At the r2SCAN level, a TiV₂C₂(011̄5) slab (R3̄m) shows a work function Φ of 4.4 eV. According to r2SCAN, ScNi2Ge (P63/mmc) has a crystallographic density Dx of 6.91 g/cm³, a decomposition energy (negative if stable) of 27 meV atom⁻¹, an atomisation energy per atom of 4.94 eV/atom and an electronic DOS g(EF) of 0.51 per eV per atom. At the r2SCAN level, a CaNd₅In₃(101̄0) slab (P6̄2m) shows a surface energy of 0.9 J m-2. According to r²SCAN+rVV10, Ta7S12 (C2/m) has a single-layer E_vac − E_VBM (E_vac − EF for a metal) of 6.04 eV, a work function difference ΔΦ between the two faces of a free-standing layer of 0.00 eV, a calculated band gap increase from bulk to freestanding monolayer of 0.00 eV, an isolated-layer net areal moment density m/A of 1.8 μB per nm² and an exfoliation energy per unit area of 27.1 meV/Å^2.